Simulation summary

## Sr₂Al₃ [Fdd2, orthorhombic]
r2SCAN meta-GGA results
ρλ along the worst axis: 44.1 ×10⁻¹⁶ Ω m²

## YPd₂Al [R3̄m, rhombohedral]
r2SCAN meta-GGA results
ρλ along the worst axis: 17.6 ×10⁻¹⁶ Ω m²

## Y₂PdSb₂ [P6₃mc, hexagonal]
r2SCAN+rVV10 results
ρλ along the worst axis: 325 ×10⁻¹⁶ Ω m²

## Y₃Al₄Ge₂ [C2/m, monoclinic]
r2SCAN meta-GGA results
ρλ along the worst axis: 31.4 ×10⁻¹⁶ Ω m²

## SrLa2Mn3O9 [P-3c1]
r2SCAN+U results
ρλ along the worst axis: 60.4 ×10⁻¹⁶ Ω m²
degree of transport spin polarisation: 100 %

## Sc₄SbSe₂S [P2/m, monoclinic]
r2SCAN meta-GGA results
ρλ along the worst axis: 26.0 ×10⁻¹⁶ Ω m²

## Zr4NbAu3 [P4/mmm]
r2SCAN meta-GGA results
ρλ along the worst axis: 23.7 ×10⁻¹⁶ Ω m²

## CaCoB [P4/nmm, tetragonal]
r2SCAN+rVV10 results
ρλ along the worst axis: 105 ×10⁻¹⁶ Ω m²